compound; symmetry; case; functional; formation energy [eV]
monoclinic Cu2In2MgS5; No. 8; neutral vacant sulfur site, S-rich; r²SCAN+rVV10; 2.2
orthorhombic Ag2GeSSe2; No. 36; neutral vacant silver site, Ag-rich; r²SCAN+rVV10; 0.5
orthorhombic AlSb3Sr3; No. 64; neutral vacant aluminum site, Al-rich; r²SCAN+rVV10; 2.1
ZrPd; Cmcm; neutral Pd vacancy, Pd-rich; r²SCAN; 2.8
monoclinic Fe3Ir8; No. 12; neutral vacant iron site, Fe-rich; r²SCAN; 2.1
tetragonal Fe3GaNi4; No. 139; neutral vacant iron site, Fe-rich; r²SCAN; 1.4
tetragonal LiNdO4Ti; No. 129; neutral vacant oxygen site, O-rich; r²SCAN; 5.9
hexagonal N6W5; No. 193; neutral vacant tungsten site, W-rich; r²SCAN+rVV10; 1.0
rhombohedral ordered Sc2.5In0.5N2; No. 166; neutral vacant nitrogen site, N-rich; r²SCAN; 4.6
monoclinic Ag2In2S5Zn; No. 8; neutral vacant zinc site, Zn-rich; r²SCAN; 2.8
Y2ZrO5; Pnma; neutral O vacancy, O-rich; r²SCAN; 6.5
tetragonal Rh4Ti; No. 87; neutral vacant rhodium site, Rh-rich; r²SCAN; 2.2
monoclinic C2Nb2V; No. 12; neutral vacant carbon site, C-rich; r²SCAN; 1.8
rhombohedral BiLi3Te3; No. 148; neutral vacant tellurium site, Te-rich; r²SCAN+rVV10; 2.0
tetragonal InLaO; No. 129; neutral vacant lanthanum site, La-rich; r²SCAN; 5.1
monoclinic AgTe2; No. 12; neutral vacant silver site, Ag-rich; r²SCAN+rVV10; 0.3
trigonal Al2O7Rb2Sb2; No. 164; neutral vacant oxygen site, O-rich; r²SCAN+rVV10; 5.0
AgGe2Te3; P-3m1; neutral Ge vacancy, Ge-rich; r²SCAN+rVV10; 0.5
vysotskite (PdS); No. 84; neutral vacant sulfur site, S-rich; r²SCAN; 2.8
monoclinic ordered CuGa0.5Al0.5SeS; No. 5; neutral vacant gallium site, Ga-rich; r²SCAN+rVV10; 3.1
monoclinic AsBi2S2; No. 12; neutral vacant sulfur site, S-rich; r²SCAN+D4; 1.6
tetragonal ordered Mg0.2Hg0.4Cd0.4Te; No. 119; neutral vacant cadmium site, Cd-rich; r²SCAN+rVV10; 2.5
orthorhombic CdLi2O4Si; No. 62; neutral vacant oxygen site, O-rich; r²SCAN; 5.2
orthorhombic Ag5Ca2Zn5; No. 65; neutral vacant zinc site, Zn-rich; r²SCAN+rVV10; 1.0